With r2SCAN+rVV10, we obtain for PaYLiSe4 in No. 74 a sizes of spin moments (with spin-orbit coupling, Pa) of 0.88 μB.
With r²SCAN, we obtain for Ca5FePb3 in P63/mcm a sizes of spin moments (with spin-orbit coupling, Fe) of 3.33 μB.
With r²SCAN, we obtain for HfCo4Ni in F-43m a sizes of spin moments (with spin-orbit coupling, Hf) of 0.33 μB, a sizes of spin moments (with spin-orbit coupling, Co) of 1.76 μB, a sizes of spin moments (with spin-orbit coupling, Ni) of 0.60 μB and a net spin moment (with spin-orbit coupling) of 6.54 μB per formula unit.
Calculations on PuBiK2S4 in No. 10 with r2SCAN+rVV10 yield a sizes of spin moments (with spin-orbit coupling, Pu) of 4.54 μB.